DFT results

transition-state theory on rev-vdW-DF2//r²SCAN+rVV10 predicts that tetrakis(dimethylamido)hafnium adsorbed on a full inhibitor layer of butanoic acid (bound by nPrCOOH + NH2* → C4H7O2* + NH3; 4.3 per nm²) on amorphous Si$_3$N$_4$ with surface densities of 4.3 NH$_2$ and 4.3 NH per nm² (10 Pa gas pressure, 1.16 nm² cell) (remark: not checked against measurements; one patch of a glass that a learned potential made; the slab has a lower form; with estimated vibrations) has a base-10 logarithm of the equilibrium fractional coverage of the intact adsorbate at 250 °C, without reactions of -9.5.
transition-state theory on ωB97M-V//r²SCAN+rVV10 predicts that butanethiol adsorbed on NH$_2$-covered SiO$_2$(101) in the α-cristobalite phase with an areal density of 4.9 NH$_2$/nm² (10 Pa gas pressure, 1.63 nm² cell) (remark: not checked against measurements; the slab has a lower form; the surface is metastable, as it has a lower form) has a base-10 logarithm of the equilibrium fractional coverage of the intact adsorbate at 250 °C, without reactions of -7.2.
transition-state theory on r²SCAN+rVV10 predicts that MoO2Cl2 adsorbed on a full inhibitor layer of bis(dimethylamino)dimethylsilane (bound by SiMe2(NMe2)2 → SiC4H12N* + C2H6N*; 1.3 per nm²), less one molecule per cell, on clean W(110) surface (10 Pa gas pressure, 1.48 nm² cell) (remark: not checked against measurements; with estimated vibrations) has a base-10 logarithm of the equilibrium fractional coverage of the intact adsorbate at 400 °C, without reactions of 0.0.
transition-state theory on r²SCAN+rVV10 gives MoCl5 adsorbed on a full inhibitor layer of CF3C2H4SH (bound by CF3C2H4SH + OH* → C3H4SF3* + H2O; 2.7 per nm²) on a-Al$_2$O$_3$ with an OH site density of 7.2 sites/nm² (10 Pa gas pressure, 1.11 nm² cell) (remark: not checked against measurements; one patch of a glass that a learned potential made; the slab has a lower form; with estimated vibrations) a base-10 logarithm of the equilibrium fractional coverage of the intact adsorbate at 400 °C, without reactions of -2.2.
transition-state theory on r²SCAN+rVV10 gives (dimethylamino)dimethyl(3,3,3-trifluoropropyl)silane adsorbed on clean Ru(0001) surface (10 Pa gas pressure, 1.01 nm² cell) a base-10 logarithm of the equilibrium fractional coverage of the intact adsorbate at 250 °C, without reactions of -0.4.
transition-state theory on optB88-vdW//r²SCAN+rVV10 predicts that tricarbonyl(trimethylenemethane)ruthenium adsorbed on a full inhibitor layer of benzotriazole (bound by benzotriazole → C6H4N3* + ½ H2; 4.7 per nm²), less one molecule per cell, on clean Cu(111) surface (10 Pa gas pressure, 1.48 nm² cell) (remark: not checked against measurements; with estimated vibrations) has a base-10 logarithm of the equilibrium fractional coverage of the intact adsorbate at 250 °C, without reactions of -7.4.
transition-state theory on r²SCAN+rVV10 gives MoO2Cl2 adsorbed on a full inhibitor layer of (dimethylamino)trimethylsilane (bound by SiMe3(NMe2) → SiC3H9* + C2H6N*; 0.8 per nm²) on clean, unfunctionalized surface of amorphous HfO$_2$ (10 Pa gas pressure, 1.19 nm² cell) (remark: not checked against measurements; one patch of a glass that a learned potential made; with estimated vibrations) a base-10 logarithm of the equilibrium fractional coverage of the intact adsorbate at 400 °C, without reactions of -1.9.